DFT results

crystal & symmetry & case & functional & remark & result \\
\hline
Ta10CoIr & C2/m & - & TM & doubtful: it includes the strain energy of another functional's geometry & enthalpy of formation -0.13 eV/atom \\
Zn$_4$SSe$_3$ & P3m1 & (11-20) facet, 3.9 Å film & DFT (PBEsol) & - & VBM depth below vacuum 6.07 eV \\
NbW3Pt2Al6 & R3m & - & DFT (r2SCAN) & - & DOS within ~0.4 eV of E$_F$ 0.340 states/eV per atom; shear modulus (VRH average) 128.6 GPa; VRH Young's modulus 318.8 GPa; ΔH$_{mix}$ relative to W$_2$PtAl$_3$ (R-3m) and Nb$_2$PtAl$_3$ (R-3m) -17.71 meV atom⁻¹; ν (Hill average) 0.240; longitudinal wave speed c$_L$ in a polycrystal 5.809 km/s \\
La$_2$Pd$_6$Zn & P-3m1 & - & r2SCAN+SOC & - & enthalpy of formation -0.80 eV/atom \\
chalcopyrite CdGeP$_2$ & I-42d & Re at the Cd position, 1 in 10 & MS0 & doubtful: it includes the strain energy of another functional's geometry & energy of substitution 2.56 eV \\
YCuSi$_3$ & P2/m & (110) facet, 8.4 Å film & DFT (r2SCAN) & - & average nearest-neighbor distance ⟨d$_{NN}$⟩ 2.409 angstrom; z$_{max}$ − z$_{min}$ of the slab's atomic positions 7.252 angstrom; minimum interatomic distance 2.251 angstrom \\
SrAgZn2In & C2 & - & DFT (r2SCAN) & - & unit-cell parameter a 6.225 angstrom; unit cell dimension b 11.69 angstrom; c 4.392 angstrom \\
Ba8ZnGa2 & P-1 & neutral H interstitial, 33-atom cell, from the pure elements & DFT (r2SCAN) & - & defect formation enthalpy ΔH$_f$ -0.81 eV \\
Sr$_2$Au & Pnnm & (001) facet, 11.2 Å film & r2SCAN+SOC & - & DOS within ~0.2 eV of E$_F$ 0.610 states/eV per atom \\
Ag$_2$Cr$_2$SiS$_6$ & C2/m & - & HSE12 & not the ground state & net magnetic moment μ 0.55 μB per atom \\
NaBeAs & P6$_3$/mmc & Sr at the Na position, 1 in 8 & DFT (r2SCAN) & - & energy of substitution -0.33 eV \\
LaHCl$_2$ & R3m & 2D sheet, 1 layer & HSE06+D3 & - & calculated energy gap 5.90 eV \\